Simulation summary

compound & space group & system & measured & functional & remark & result \\
\hline
indium monosulfide & - & two-dimensional crystal, biaxial strain ε$_∥$ = +2.4% & - & DFT-HSE06 & - & electron affinity 4.30 eV \\
Al$_4$PN$_3$ & P-43m & - & - & r²SCAN+SOC & without LO-TO splitting & highest Γ-point phonon frequency 603 cm⁻¹ \\
Ti2TaW3 & P3m1 & +1.6% biaxial strain in the (0001) plane, other dimensions held & - & rVV10 & - & D(E) averaged from about 0.2 eV below to about 0.2 eV above E$_F$ 1.155 states/eV per atom; total energy per atom referenced to zero strain 12.52 meV/atom; ⟨σ$_∥$⟩ (tension positive) 7.177 GPa \\
MnBi$_2$Te$_4$ & - & two-dimensional crystal, biaxial strain ε$_∥$ = +2% & - & DFT-PBE & - & electron affinity 4.33 eV \\
InAl$_3$O$_6$ & Cm & - & - & DFT-PBE & - & computed minimum direct energy gap 2.613 eV \\
Nb$_3$V$_2$N$_5$ & Amm2 & - & - & DFT-PBE & - & computed band gap 0.00 eV \\
cubic lanthanum oxyfluoride & F-43m & - & - & DFT-PBE & - & transverse elastic wave velocity in the polycrystal 2.795 km s⁻¹; θ$_D$ from elastic constants 370.3 K \\
tetragonal barium titanate & P4mm & -1% [001] uniaxial strain & unstrained BaTiO3 (tetragonal, P4mm): smallest direct gap = 3.05 eV (single crystal, 298 K, from k^2 extrapolation, optical absorption edge) & DFT-PBE & - & computed minimum direct energy gap 2.304 eV \\